crystal  system  method  remark  total spin population on the Al atoms [electrons]  total spin population on the Ge atoms [electrons]  total spin population on the O atoms [electrons]  total spin population on the Zn atoms [electrons]
alpha-aluminium oxide  pair made of a germanium atom occupying an aluminum lattice site and a zinc atom occupying an aluminum lattice site, defect charge -1, electron spin 1/2, point symmetry ~C3  DD-PBE0 on HSE06 geometries  this charge is never the stable one  0.02  0.42  0.57  0.00